Bi₂O₃ (P3) (ISPIN = 1) was studied in DFT-r2SCAN, where its heat of formation equals -0.97 eV/atom. Experimentally, Bi2O3 (P21/c) has a formation enthalpy of -570.7 kJ/mol (298 K).

Pd₂C (C2/m) was studied in DFT-r2SCAN, where its heat of formation equals 0.08 eV/atom.

Hf₂TiN₄ (C2/m) was studied in DFT-r2SCAN, where its heat of formation equals -1.76 eV/atom.

Within DFT-r2SCAN, LiBC₇ (Pnma) is found to have a heat of formation of -0.08 eV/atom.

LaMgTiN3 (Imm2) was studied in DFT-r2SCAN, where its heat of formation equals -1.50 eV/atom.

Within DFT-r2SCAN, BaGeO₂(SO₄) (P1̄) is found to have a heat of formation of -2.18 eV/atom.

BaTiAs2 (I-4m2) was studied in DFT-r2SCAN, where its heat of formation equals -0.99 eV/atom.

Within DFT-r2SCAN, TiGe (Cmcm) is found to have a heat of formation of -0.62 eV/atom.

Rh₂Al₂Bi (C2/m) (ISPIN = 1) was studied in r²SCAN+rVV10, where its heat of formation equals -0.89 eV/atom.

Within DFT-r2SCAN, La₄O₅ (R3̄m) is found to have a heat of formation of -3.35 eV/atom.

WMoCr2C4 (R-3m) was studied in DFT-r2SCAN, where its heat of formation equals 0.18 eV/atom.

Within DFT-r2SCAN, Mn9Co16Si7 (Fm-3m) is found to have a heat of formation of -0.45 eV/atom.

Within DFT-r2SCAN, Ti₂VNi₉ (P6̄m2) is found to have a heat of formation of -0.37 eV/atom.

Within r²SCAN+rVV10, LaTeSO6 (C2/m) is found to have a heat of formation of -2.10 eV/atom.

WOI₂ (Pm) was studied in r²SCAN+rVV10, where its heat of formation equals -0.68 eV/atom.

Within r²SCAN+rVV10, Pd₅Te₄ (P3̄m1) is found to have a heat of formation of -0.27 eV/atom.

Ga₂RuO₇ (P2₁/c) was studied in r²SCAN+rVV10, where its heat of formation equals -1.41 eV/atom.

Nb₂Mo₂C₃ (C2/m) was studied in DFT-r2SCAN, where its heat of formation equals -0.39 eV/atom.

La₂CuAlO₆ (R3̄) was studied in r²SCAN+U, where its heat of formation equals -2.94 eV/atom.

Co₂HfSnO₆ (R3) was studied in r²SCAN+U+rVV10, where its heat of formation equals -2.22 eV/atom.

Lu₂MoO₅ (I4/m) was studied in DFT-r2SCAN, where its heat of formation equals -3.05 eV/atom.

Within r²SCANh, spinel MgAl₂S₄ is found to have a heat of formation of -1.41 eV/atom.

Within DFT-r2SCAN, Sc₆Ga₂B (Fm3̄m) is found to have a heat of formation of -0.44 eV/atom.

Gd₄Mo₄O₁₁ (Pbam) was studied in r²SCAN+U, where its heat of formation equals -2.78 eV/atom.